CaTiTeO6 (space group P21) | r2SCAN meta-GGA | calculated density 4.72 g cm⁻³ | E_coh 5.28 eV/atom